{"compound": "cubic ZnSe (zinc(II) selenide)", "space_group": "F-43m, cubic", "system": "substitutional Cu on the Zn site at the Se-core 30° Shockley partial, Burgers vector 1/6⟨112⟩ on the (111) glide plane, line ∥ ⟨110⟩, lowest core energy found, defect spacing 16.0 Å along the line", "method": "r2SCAN", "shortest bond length of Cu at the dislocation core in the +1 charge state [angstrom]": 2.35, "Löwdin Q(Cu), core site, charge state +1 [e]": 0.69, "distance of the lowest-energy site from the dislocation core centre, charge state +1 [angstrom]": 0.5, "excess Voronoi volume, in the undecorated dislocation core, of the lowest-energy site for defect charge +1 [%]": -2.2}